Calculated properties

Q: What does r²SCAN give for Au2 Zr1 (space group P6/mmm)?
A: The interband ε2 (0.5 eV) is 22, the interband ε2 (0.75 eV) is 29, the interband ε2 (1 eV) is 36, the interband ε2 (1.25 eV) is 44, the interband ε2 (1.5 eV) is 26 and the interband ε2 (2 eV) is 22.

Task: estimate the r²SCAN result for C1 Ga2 Mn6 N1 (space group Fm-3m).
Answer: interband ε2 (0.5 eV) 40, interband ε2 (0.75 eV) 35, interband ε2 (1 eV) 29, interband ε2 (1.25 eV) 27, interband ε2 (1.5 eV) 23 and interband ε2 (2 eV) 22